1. Cd1 Mg2 S3 Se1 Zn1 (space group Cm): r2SCAN+rVV10 theoretical bandgap 2.6 eV